aqueous-phase Si–F bond cleavage by H2O in a Si(SiH3)3–F cluster representing silicon after halogen etching, 1 further explicit water, in pure water, an alternative to the lowest path found, associative path; ωB97M-V/C-PCM//B3LYP-D4 (remark: this method missed its lab check); ΔG‡ at 25 °C (maximum rise in G from the reactants or any prior minimum) 115.3 kJ mol⁻¹
HF-induced cleavage of the Sn-O bond in the Sn(OH)3-OZn(OH)(H2O)2 cluster model of an In, Ga, Zn or Sn oxide (e.g. IGZO or ITO), in aqueous solution, 3 additional explicit water molecules, 1 M etchant, pathway in which the metal first binds the incoming group; LC-ωPBE-D3(BJ)/SMD//B3LYP-D4 (remark: this method missed its lab check; the metal has fewer neighbors than in many solids, so may react far more easily than its film; the metal may hold too few waters; ωB97M-V's barriers on metals are below measured ones; forms with a further bridge, which can be much lower, were left out); ΔG‡ at 25 °C (maximum rise in G from the reactants or any prior minimum) 63.1 kJ mol⁻¹; log10 of the pseudo-first-order Eyring rate constant per bond in s⁻¹ at 25 °C and 1 mol/L etchant 1.7